DFT results

r2SCAN+rVV10 run on CsTiTe2 (R-3m) finished: E_f = -1.0 eV/atom
HSE run on lanthanum indium nitride (LaInN₂) (Pbca) finished: E_f = -0.5 eV/atom
r²SCAN run on intermetallic ThFeSn (F4̄3m) finished: E_f = -0.2 eV/atom
r²SCAN run on intermetallic Ti₂Ni₄Pd₅Zn (P4/mmm) finished: E_f = -0.4 eV/atom
r2SCAN+rVV10 run on cadmium beryllium telluride (CdBeTe₂) (Cc) finished: E_f = -0.5 eV/atom
GGA-PBEsol run on intermetallic Ta₆PdBi (Cmcm) finished: E_f = 0.0 eV/atom
r2SCAN+rVV10 run on SnBa₃Si₃Se (Cc) finished: E_f = -1.0 eV/atom
r2SCAN+rVV10 run on cesium silver iodide (CsAgI₂) (P4/nmm) finished: E_f = -1.0 eV/atom
r²SCAN run on titanium ruthenium germanide (Ti₁₇Ru₃₁Ge₁₆) (I4̄3m) finished: E_f = -0.7 eV/atom
optB86b-vdW run on Sn₂SeS (Pmc2₁) finished: E_f = -0.5 eV/atom
r²SCAN run on Rb₈Cs₆Si₄Te₃F₂₄ (R3̄m) finished: E_f = -3.0 eV/atom
r²SCAN run on Zn₂SiS₄ (I4̄2m) finished: E_f = -0.9 eV/atom
r2SCAN+rVV10 run on barium gallium telluride (BaGa₂Te₄) (I422) finished: E_f = -0.9 eV/atom
r2SCAN+rVV10 run on cesium palladium telluride (Cs₂Pd₃Te₄) (Fmmm) finished: E_f = -0.8 eV/atom
r2SCAN+rVV10 run on wurtzite MgTe (P63mc) finished: E_f = -1.0 eV/atom [experiment: formation enthalpy -208 kJ/mol (wurtzite (B4), 298 K)]
r²SCAN run on Y₂CaPN₄F (I4/mcm) finished: E_f = -2.0 eV/atom